Within LAK with a full core hole on r²SCAN geometries, an O atom (neighbours Ga at 1.81 Å (which has 4 O), Zn at 2.01 Å (4 O), Zn at 2.09 Å (4 O), Zn at 2.13 Å (5 O)) in amorphous oxide with a metal composition of In:Ga:Zn = 2:1:3 (defect-free, quenched sample 5, 1 eV broadening, energy scale calibrated to ZnO's measured peak) (remark: not checked against measurements; a learned potential made the glass) is found to have a peak cross-section of the O K-edge absorption (1st of 3 peaks) of 0.90 Mb, a peak cross-section of the O K-edge absorption (2nd of 3 peaks) of 0.92 Mb and a peak cross-section of the O K-edge absorption (3rd of 3 peaks) of 0.92 Mb. Within r²SCAN-D4/SMD//B3LYP-D4, the aqueous cleavage of the Ge-O bond of Ge(GeH3)3-OH (a cluster model of germanium) by water (3 further explicit waters, in pure water, associative path) (remark: this method missed its lab check) is found to have a Gibbs energy of the reactant complex relative to the separated reactants (25 °C) of 9.1 kJ/mol, a Gibbs energy of the intermediate relative to the separated reactants (adduct, 25 °C) of 99.6 kJ/mol and a Gibbs energy of the product complex relative to the separated reactants (25 °C) of 10.6 kJ/mol.